DFT results

| Crystal | Symmetry | System | Functional | Remark | Result |
|---|---|---|---|---|---|
| two-dimensional GeSe monolayer with the SnS-type lattice | - | at +4% strain along the armchair axis with the other axis held, in a form with no polar shift, on the polar form's lattice | HSE06 on r2SCAN+rVV10 geometries | not checked against measurements | energy relative to the polar form 737.20 meV per 4-atom cell |
| clean NiSi(010) surface (indexed in Pnma with b as the shortest axis) | - | surface Si atom (bonded to H, 4 Ni and Si; 0.1 Å below the adsorbate-free surface's top heavy atom) beside intact adsorbed SiH3Cl, adsorbed at an areal density of 0.89/nm² | r2SCAN on r2SCAN+rVV10 geometries | the thin slab distorts; the surface is metastable, as it has a lower form; partly dissociated, with a bond stretched by over 18%; at best metastable, as a reacted form is lower | Bader charge of Si (ground state) 0.67 e; Bader charge of Si (with the core hole, counting its charge) -0.17 e |
| GaP | F-43m | Mg_Ga at the (111) CTB, rotation twin, q = -1 | HSE06 on r2SCAN geometries (VASP) | not checked against measurements; uncertain by about 0.005 eV from the potential step across the fault | segregation energy (on the site nearest the fault plane, negative if bound, from the side of the polar fault on which the guest's energy is lower) -0.023 eV |
| Ti-doped polar orthorhombic HfO2 (Pca2₁) with Ti on 6.25% of cation sites | - | fully relaxed, single Hf30Ti2O64 SQS | r²SCAN | not checked against measurements | lattice constant a 5.242 Å; lattice constant b 5.011 Å; lattice constant c 5.047 Å |
| bare m-HfO2(-111) surface | - | etch step CF4(g) → CF3 (on 1 O) + F (on 1 Hf) (CF4 breaking its C-F bond), surface area of 1.31 nm² per cell | transition-state theory on RPBE//r2SCAN+rVV10 | not checked against measurements | log10 of the rate of crossing the barrier in s⁻¹ (from the gas at 1 Torr, per free site, 25 °C) -36.6; log10 of the rate of crossing the barrier in s⁻¹ (from the gas at 1 Torr, per free site, 250 °C) -19.9; log10 of the rate of crossing the barrier in s⁻¹ (from the gas at 1 Torr, per free site, 600 °C) -10.9 |
| F in place of O at the 180° domain wall on (010) in polar orthorhombic (Pca21) Hf0.5Zr0.5O2 | - | with the tetragonal pattern reversed and the polar layers in register, which is locally Pbca, cations ordered in planes that alternate along c, charge +1, defect at (0.25, 0.25, 0.25) of the non-polar parent's cell, 4-fold O site, one defect per 53 Å² of wall, wall moving with oxygen crossing the cation plane | LDA on r2SCAN+rVV10 geometries | not checked against measurements | barrier for the same area of wall without the defect 0.766 eV |
| amorphous Al2O3 between (111)-oriented platinum electrodes | - | - | HSE | one small model of the interface; run without spin | number of Bader electrons gained by the electrode per interface area 0.95 per nm² |
| amorphous InGaZnO4 (cooled at 270 K/ps) | - | O atom (bonded to 1 In and 2 Ga; 3.46 Å from the defect) at interstitial H (charge +1; as a hydroxyl; nearest metals Ga at 2.3 Å, Ga at 2.5 Å, In at 3.2 Å, Ga at 3.4 Å and In at 3.5 Å) | LAK on r2SCAN geometries | such values missed their lab check; a learned potential made the glass; includes a lasting rearrangement of the glass | quadrupole coupling C_Q of ¹⁷O 5.08 MHz |
| gas-phase EI fragmentation pathway GaHF + e⁻ → GaF + H⁺ + 2e⁻ | - | - | PBE0-D3(BJ)//ωB97X-D3(BJ) | not checked against measurements | thermochemical threshold energy at 0 K 14.49 eV |
| gas-phase reaction Zr(MeCp)(OiPr)3 → Zr(MeCp)(OiPr)2 + OiPr | - | - | a collision-limit estimate on r2SCAN-D4//PBE0-D3(BJ) | not checked against measurements | log10 of an upper bound on the high-pressure rate constant in s⁻¹ (200 °C) -28.0; log10 of an upper bound on the high-pressure rate constant in s⁻¹ (300 °C) -19.6; log10 of an upper bound on the high-pressure rate constant in s⁻¹ (400 °C) -13.7 |
| IrO2/Ir(100) interface with fcc Ir and a thin melt-quenched IrO2 layer | - | layer coverage 43 nm⁻², mean over 2 configurations, surface supercell area 118 Å² | LAK + Boltzmann transport | the same calculation in r2SCAN missed its lab check; a learned potential made the layer | diffuseness 1 - p of electron scattering (share of drift momentum lost, 0 if specular) 0.904; added resistivity times thickness per surface of a thick film 6.79 μΩ cm nm |
| GaN | P63mc | ordered alloy formed by replacing 1 out of every 2 Ga atoms with Al, wurtzite phase, neutral P3m1 GaAlN2 cell with complete (0001) layers of Al, sheared on the (10-10) plane in the [-12-10] direction, remaining stresses relaxed to zero | r²SCAN | - | volume change (at 1.4% shear strain) 0.0 %; volume change (at 3.5% shear strain) 0.0 %; volume change (at 7% shear strain) -0.1 %; volume change (at 10.5% shear strain) -0.3 %; volume change (at 14% shear strain) -0.6 %; volume change (at 17.5% shear strain) -1.0 % |
| amorphous In-Ga-Zn-O (In:Ga:Zn = 1:1:4) | - | O atom (bonded to 3 Zn; to 4 Zn without the defect; 3.25 Å from the defect) at an O vacancy (charge 0; the missing O was bonded to 1 Ga and 2 Zn; nearest metals Ga at 1.5 Å, Zn at 1.7 Å, Zn at 1.7 Å, Zn at 3.4 Å and Zn at 3.4 Å) | r²SCAN | such values missed their lab check; a learned potential made the glass | quadrupole coupling C_Q of ¹⁷O 4.17 MHz; field-gradient asymmetry η 0.67 |
| AlN(0001), with three F for every four top Al atoms | - | reaction Al* + F* + Hacac(g) → Al(acac)* + HF(g) at a top Al atom (originally bonded to 3 N and 3 F), surface area of 1.33 nm² per cell | HSE06-D3(BJ)//r2SCAN+rVV10 | not checked against measurements; the polar slab has an unscreened field | reaction energy of the ligand's uptake -2.39 eV |
| dangling bond of Si3≡C• type near the SiO2/4H-SiC(1-100) interface | - | Δz = 1.4 Å into 4H-SiC from interface 2 | HISS | one site in one model; shallow levels aren't counted | stable charge with the Fermi level at the VBM of 4H-SiC 0.00 e; stable charge with the Fermi level at the CBM of 4H-SiC -1 e |
| freestanding Hf0.5Zr0.5O2 membrane with (110) faces and 8 cation layers, derived from the polar oIII polymorph (Pca2_1) | - | polar direction c, Hf/Zr/Hf/Zr plane sequence, each surface loses 1 O per 37 Å² cell and gains 2 Cl per O lost | r2SCAN+rVV10 | not checked against measurements | spacing between cation layers 1 and 2 (counted from the surface, mean of both faces) 1.518 Å; spacing between cation layers 2 and 3 (counted from the surface, mean of both faces) 2.087 Å; spacing between cation layers 3 and 4 (counted from the surface, mean of both faces) 1.578 Å; spacing between cation layers 4 and 5 (counted from the surface, mean of both faces) 2.058 Å |
| RP Sr3Zr2O7 | - | (001) film at +2% biaxial strain, space group Cmc21, the ideal Ruddlesden-Popper cell's axes a ≤ b | GGA-PBEsol | the same calculation in PBEsol on the r2SCAN+rVV10 structure missed its lab check | optical permittivity along a 4.37; optical permittivity along b 4.37; optical permittivity along c 4.31 |
| pristine Ru(0001) | - | reaction Ru(tmm)(CO)3 → Ru(tmm)(CO)3* (between the inhibitors; Ru(tmm)(CO)3 = tricarbonyl(trimethylenemethane)ruthenium) at a full inhibitor layer of trimethylamine (bound by NMe3 → C3H8N* + ½ H2; 3.2 per nm²), less one molecule per cell,, A = 1.57 nm², P = 10 Pa | transition-state theory on rev-vdW-DF2//r2SCAN+rVV10 | not checked against measurements; from a constrained structure, not a true saddle; the top may be a constrained point on the way into the layer; with estimated vibrations | log10 of the rate constant of the reaction from the adsorbed state in s⁻¹ (250 °C) 9.5 |
| a-Al2O3 with 7.2 F/nm² | - | reaction F* + SiMe3(NMe2) → NMe2* + SiMe3F (SiMe3(NMe2) = (dimethylamino)trimethylsilane), A = 1.11 nm², P = 10 Pa | transition-state theory on ωB97M-V//r2SCAN+rVV10 | not checked against measurements; one patch of a glass that a learned potential made; other bonds change too; the slab has a lower form | Arrhenius activation energy of desorption of the gaseous product (250 °C) 0.93 eV; log10 of the rate constant of desorption of the gaseous product in s⁻¹ (250 °C) 7.7 |
| amorphous GaZnO_x (Ga/Zn = 1/5) | - | O atom (bonded to 4 Zn; 3.25 Å from the defect) at interstitial H (charge +1; as a hydroxyl; nearest metals Zn at 2.3 Å, Zn at 2.4 Å, Zn at 2.5 Å, Zn at 2.7 Å and Zn at 3.0 Å) | HSE06 on r2SCAN geometries | such values missed their lab check; a learned potential made the glass; the sign means little, as η is near 1 | quadrupole coupling C_Q of ¹⁷O 1.62 MHz |
| 3C-SiC (F-43m) with P on 3.7% of the C sites (1.8×10²¹ cm⁻³) | - | periodic array of neutral dopants, at the undoped r2SCAN lattice, site symmetry -43m | r²SCAN | not checked against measurements | mean nearest-neighbor distance of P 2.127 Å; displacement of P from the lattice site 0.00 Å; mean nearest-neighbor distance of the replaced atom in the undoped host 1.887 Å |
| GaAs | F-43m | ordered alloy formed by replacing 1 out of every 8 Ga atoms with Si, cell formula Ga7SiAs8, SG F-43m, charge 0, tensile axis [111], other σij = 0 | r²SCAN | - | true tensile stress (at 1% tensile strain) 0.72 GPa; true tensile stress (at 2.5% tensile strain) 2.14 GPa; true tensile stress (at 5% tensile strain) 4.58 GPa; true tensile stress (at 7.5% tensile strain) 6.95 GPa; true tensile stress (at 10% tensile strain) 8.95 GPa; true tensile stress (at 12.5% tensile strain) 10.5 GPa |
| amorphous In-Ga-Zn-O (In:Ga:Zn = 1:2:1) | - | In atom (bonded to 6 O at 2.11 to 2.27 Å), quenched structure 1, no defects | r2SCAN with semicore states | such values missed their lab check, which had only other elements; a learned potential made the glass; the sign means little, as η is near 1 | quadrupole coupling C_Q of ¹¹⁵In 167 MHz |
| AbC AbC stacking configuration of the parallel SnSe2-on-HfSe2 bilayer | - | stacking listed bottom to top, anions in uppercase, layers strained to a common in-plane lattice constant | r2SCAN+rVV10 | not checked against measurements | valence band maximum relative to the vacuum above (at Γ) -6.030 eV; share of the valence band maximum on layer 1 from the bottom 98 %; share of the valence band maximum on layer 2 from the bottom 2 %; conduction band minimum relative to the vacuum above (at M) -5.221 eV; share of the conduction band minimum on layer 1 from the bottom 25 %; share of the conduction band minimum on layer 2 from the bottom 75 % |